With r²SCAN, we obtain for P on O's site in monoclinic HfO2 (P21/c) (charge -1, on the O site with 3 Hf at 2.04 to 2.14 Å, atom: Hf with 6 O at 2.05 to 2.35 Å and 1 P at 2.38 Å, 2.4 Å from the defect) a ground-state Bader charge of Hf of 2.44 e and a shift in the QTAIM atomic charge of Hf from its value in the defect-free crystal of -0.21 e.